PBE gives NiSnTa2O8 (C2/m, no. 12) an average nearest-neighbor distance at the 4-coordinate Ta site of 1.876 angstrom.
r²SCAN predicts that TaSi5C3Ge3 (Cm, no. 8) has an average nearest-neighbor distance at the 4-coordinate Ta site of 2.414 angstrom.